- tetragonal indium gallium aluminum phosphide (InGaAl2P4) (P-4m2), Cd_Al center (site 3 of 3), on 1 of 8 sublattice sites: PET-OMAD-S+D3(BJ) (machine-learned potential) substitution energy 1.72 eV
- ZrTi3N (Pm-3m), neutral Zr-on-Ti antisite, 40-atom cell: r2SCAN meta-GGA mean outward shift of the defect site's first shell of neighbours 0.092 Å, largest shift of a host atom 0.092 Å
- tetragonal lanthanum platinum zinc silicide (LaPt2ZnSi) (P4/nmm), (1 0 0) surface plane, t_film = 4.2 Å: r2SCAN+SOC work function 3.60 eV
- monoclinic gadolinium yttrium scandium oxide (Gd3YSc4O12) (Pm): DFT (PBEsol) longitudinal speed of sound in a polycrystal 6.757 km/s, transverse speed of sound in a polycrystal 3.669 km/s, elastic Debye temperature 528.9 K, hole mass (harmonic mean over directions) 1.027 m_e